a polar Pca2_1 HfO$_{2}$(001) slab between the B faces of two TiB$_{2}$(0001) electrodes shorted together (8 cation planes thick, AlB2-type TiB2 strained to fit the film, abrupt single-domain model, polarization counted from cubic fluorite) was studied in TASK on r²SCAN+rVV10 geometries (remark: the same calculation in HSE06 missed its lab check), where its φ$_{Bn}$ at the interface where P points from the electrode into the film equals 2.96 eV, its n-type Schottky barrier with polarisation pointing towards the interface equals 3.55 eV, its hole Schottky barrier height with polarization pointing away from the interface equals 2.98 eV and its hole Schottky barrier height with polarization pointing toward the interface equals 2.38 eV. a short-circuited Ag(111)/wurtzite AlN(0001)/Ag(111) capacitor (8 cation planes thick, fcc Ag strained to fit the film, abrupt single-domain model) was studied in PBEsol on r²SCAN+rVV10 geometries (remark: the same calculation in HSE06 missed its lab check; the electrode is strained by up to 5.3%; an electrode reconstructed), where its φ$_{Bn}$ at the interface where P points from the electrode into the film equals 3.28 eV, its n-type Schottky barrier with polarisation pointing towards the interface equals 2.11 eV, its hole Schottky barrier height with polarization pointing away from the interface equals 0.91 eV and its hole Schottky barrier height with polarization pointing toward the interface equals 2.08 eV. a metal-ferroelectric-metal stack of (111)-oriented Pca2_1 HfO$_{2}$ and Si-terminated CoSi$_{2}$(111) at zero bias (6 cation planes thick, fluorite-type CoSi2 strained to fit the film, abrupt single-domain model, polarization counted from cubic fluorite) was studied in HSE06 band edges on the r²SCAN+rVV10 line-up (remark: this method missed its lab check; the electrode is strained by up to 5.3%), where its φ$_{Bn}$ at the interface where P points from the electrode into the film equals 2.20 eV, its n-type Schottky barrier with polarisation pointing towards the interface equals 2.49 eV, its hole Schottky barrier height with polarization pointing away from the interface equals 3.93 eV and its hole Schottky barrier height with polarization pointing toward the interface equals 3.64 eV. (111)-oriented polar orthorhombic ZrO$_{2}$ (space group Pca2_1) between short-circuited (0001)-oriented titanium electrodes (6 cation planes thick, hcp Ti strained to fit the film, single domain, polarization counted from cubic fluorite) was studied in RPBE on r²SCAN+rVV10 geometries (remark: the same calculation in HSE06 missed its lab check; the electrode is strained by up to 7.4%; an electrode reconstructed; an interface reacted), where its φ$_{Bn}$ at the interface where P points from the electrode into the film equals 0.80 eV, its n-type Schottky barrier with polarisation pointing towards the interface equals 0.88 eV, its hole Schottky barrier height with polarization pointing away from the interface equals 3.11 eV and its hole Schottky barrier height with polarization pointing toward the interface equals 3.03 eV. a short-circuited Pt(111)/wurtzite Al$_{0.67}$Sc$_{0.33}$N(0001)/Pt(111) capacitor (8 cation planes thick, ordered alloy with zigzag chains of the rarer cation, fcc Pt strained to fit the film, abrupt single-domain model, with 2/3 N added for each outermost cation at its top interface, polarized away from the top interface) was studied in spin-polarized r²SCAN+rVV10 on geometries relaxed without spin (remark: the same calculation in HSE06 missed its lab check; an electrode reconstructed), where its φ$_{Bn}$ at the interface where P points from the electrode into the film equals 2.33 eV, its n-type Schottky barrier with polarisation pointing towards the interface equals 2.13 eV, its hole Schottky barrier height with polarization pointing away from the interface equals 0.94 eV and its hole Schottky barrier height with polarization pointing toward the interface equals 1.14 eV. Within r²SCAN+rVV10, (001)-oriented polar orthorhombic Hf$_{0.5}$Zr$_{0.5}$O$_{2}$ (space group Pca2_1) between short-circuited (110)-oriented molybdenum electrodes (8 cation planes thick, ordered alloy, bcc Mo strained to fit the film, abrupt single-domain model, polarization counted from cubic fluorite, with La in place of all the outermost cations and 1/2 O removed for each outermost cation at its top interface, polarized away from the top interface) (remark: the same calculation in HSE06 missed its lab check) is found to have a φ$_{Bn}$ at the interface where P points from the electrode into the film of 2.24 eV, an n-type Schottky barrier with polarisation pointing towards the interface of 1.44 eV, a hole Schottky barrier height with polarization pointing away from the interface of 2.36 eV and a hole Schottky barrier height with polarization pointing toward the interface of 3.16 eV. Within HSE06 band edges on the r²SCAN+rVV10 line-up, a shorted capacitor of wurtzite AlN (0001) between Si-ended CoSi2(111) electrodes (8 cation planes thick, fluorite-type CoSi2 strained to fit the film, abrupt single-domain model) (remark: this method missed its lab check; an electrode reconstructed) is found to have a φ$_{Bn}$ at the interface where P points from the electrode into the film of 2.06 eV, an n-type Schottky barrier with polarisation pointing towards the interface of 2.53 eV, a hole Schottky barrier height with polarization pointing away from the interface of 3.63 eV and a hole Schottky barrier height with polarization pointing toward the interface of 3.15 eV. Within LDA on r²SCAN+rVV10 geometries, a polar Pca2_1 Hf$_{0.5}$Zr$_{0.5}$O$_{2}$(001) slab between the Ti faces of two TiN(111) electrodes shorted together (8 cation planes thick, ordered alloy, rock-salt TiN strained to fit the film, abrupt single-domain model, polarization counted from cubic fluorite, with 1/2 N added for each outermost cation at its top interface, polarized toward the top interface) (remark: the same calculation in HSE06 missed its lab check; a band edge is near the Fermi level in r2SCAN+rVV10, so carriers may spill into the film) is found to have a φ$_{Bn}$ at the interface where P points from the electrode into the film of 0.66 eV, an n-type Schottky barrier with polarisation pointing towards the interface of 0.28 eV, a hole Schottky barrier height with polarization pointing away from the interface of 3.30 eV and a hole Schottky barrier height with polarization pointing toward the interface of 3.68 eV. a shorted capacitor of polar (Pca21) Hf0.5Zr0.5O2 (111) between Ru(0001) electrodes (6 cation planes thick, ordered alloy, hcp Ru strained to fit the film, abrupt single-domain model, polarization counted from cubic fluorite, with 1/2 H added for each outermost cation at its top interface, polarized toward the top interface) was studied in PBEsol on r²SCAN+rVV10 geometries (remark: the same calculation in HSE06 missed its lab check), where its φ$_{Bn}$ at the interface where P points from the electrode into the film equals 1.57 eV, its n-type Schottky barrier with polarisation pointing towards the interface equals 1.65 eV, its hole Schottky barrier height with polarization pointing away from the interface equals 2.47 eV and its hole Schottky barrier height with polarization pointing toward the interface equals 2.39 eV. Within PBEsol in Quantum ESPRESSO on r²SCAN+rVV10 geometries, (0001)-oriented wurtzite-type AlN between Zr(0001) electrodes at zero bias (8 cation planes thick, hcp Zr strained to fit the film, single domain) (remark: the same calculation in HSE06 missed its lab check; an electrode reconstructed; an interface reacted) is found to have a φ$_{Bn}$ at the interface where P points from the electrode into the film of 1.77 eV, an n-type Schottky barrier with polarisation pointing towards the interface of 2.23 eV, a hole Schottky barrier height with polarization pointing away from the interface of 2.45 eV and a hole Schottky barrier height with polarization pointing toward the interface of 1.99 eV. a shorted KNbO$_{3}$-based FeCAP (P4mm phase, (001) orientation) with Al(001) electrodes (16 cation planes thick, ending in NbO2 below and KO above, fcc Al strained to fit the film, abrupt single-domain model, polarized toward the top interface) was studied in PBEsol with a finer k-mesh on r²SCAN+rVV10 geometries (remark: the same calculation in HSE06 missed its lab check; an electrode reconstructed; sensitive to the k-mesh; carriers spilled into the film in r2SCAN+rVV10, so barriers and fields reflect a pinned band edge, not the interface), where its φ$_{Bn}$ at the interface where P points from the electrode into the film equals -0.33 eV, its n-type Schottky barrier with polarisation pointing towards the interface equals -0.32 eV, its hole Schottky barrier height with polarization pointing away from the interface equals 1.88 eV and its hole Schottky barrier height with polarization pointing toward the interface equals 1.86 eV. Within r²SCAN+rVV10, a shorted capacitor of polar (Pca21) Hf0.5Zr0.5O2 (001) between W(110) electrodes (8 cation planes thick, ordered alloy, bcc W strained to fit the film, abrupt single-domain model, polarization counted from cubic fluorite, with 1/6 O added for each outermost cation at its top interface, polarized toward the top interface) (remark: the same calculation in HSE06 missed its lab check) is found to have a φ$_{Bn}$ at the interface where P points from the electrode into the film of 1.62 eV, an n-type Schottky barrier with polarisation pointing towards the interface of 1.88 eV, a hole Schottky barrier height with polarization pointing away from the interface of 3.00 eV and a hole Schottky barrier height with polarization pointing toward the interface of 2.74 eV. Within LDA on r²SCAN+rVV10 geometries, a short-circuited Pt(111)/wurtzite ZnO(0001)/Pt(111) capacitor (8 cation planes thick, fcc Pt strained to fit the film, abrupt single-domain model) (remark: the same calculation in HSE06 missed its lab check; carriers spilled into the film in r2SCAN+rVV10, so barriers and fields reflect a pinned band edge, not the interface) is found to have a φ$_{Bn}$ at the interface where P points from the electrode into the film of -0.38 eV, an n-type Schottky barrier with polarisation pointing towards the interface of 0.20 eV, a hole Schottky barrier height with polarization pointing away from the interface of 1.14 eV and a hole Schottky barrier height with polarization pointing toward the interface of 0.56 eV. a (001)-oriented SrRuO$_{3}$/P4mm-BaTiO$_{3}$/SrRuO$_{3}$ heterostructure with RuO$_{2}$-terminated electrodes under short-circuit boundary conditions (17 cation planes thick, ending in BaO, cubic perovskite SrRuO3 strained to fit the film, abrupt single-domain model, with Pb in place of all the outermost cations at its top interface, polarized away from the top interface) was studied in PBEsol with a finer k-mesh on r²SCAN+rVV10 geometries (remark: the same calculation in HSE06 missed its lab check; a band edge is near the Fermi level in r2SCAN+rVV10, so carriers may spill into the film), where its φ$_{Bn}$ at the interface where P points from the electrode into the film equals 0.67 eV, its n-type Schottky barrier with polarisation pointing towards the interface equals 0.05 eV, its hole Schottky barrier height with polarization pointing away from the interface equals 1.14 eV and its hole Schottky barrier height with polarization pointing toward the interface equals 1.76 eV. a polar Pca2_1 ZrO$_{2}$(111) slab between the W faces of two WN(0001) electrodes shorted together (6 cation planes thick, NiAs-type WN strained to fit the film, abrupt single-domain model, polarization counted from cubic fluorite) was studied in PBEsol on r²SCAN+rVV10 geometries (remark: the same calculation in HSE06 missed its lab check), where its φ$_{Bn}$ at the interface where P points from the electrode into the film equals 0.99 eV, its n-type Schottky barrier with polarisation pointing towards the interface equals 1.54 eV, its hole Schottky barrier height with polarization pointing away from the interface equals 2.82 eV and its hole Schottky barrier height with polarization pointing toward the interface equals 2.27 eV. Within r²SCAN+rVV10, a shorted capacitor of polar (Pca21) HfO2 (001) between Ti-ended TiN(111) electrodes (6 cation planes thick, rock-salt TiN strained to fit the film, abrupt single-domain model, polarization counted from cubic fluorite) (remark: the same calculation in HSE06 missed its lab check; the film is so thin that its interfaces distort its middle) is found to have a φ$_{Bn}$ at the interface where P points from the electrode into the film of 1.12 eV, an n-type Schottky barrier with polarisation pointing towards the interface of 1.20 eV, a hole Schottky barrier height with polarization pointing away from the interface of 3.83 eV and a hole Schottky barrier height with polarization pointing toward the interface of 3.75 eV.